Computed values

Formula	Symmetry	Functional	Result
Mo2 Nb2 S3 Se3	Pm	rVV10	density of states within about 0.4 eV of the Fermi level 0.415 states/eV per atom
C1 N2 Nb3	P6₃22	AM05	density of states within about 0.4 eV of the Fermi level 0.351 states/eV per atom; energy of mixing from NbN and NbC in the P63/mmc structure -19.42 meV/atom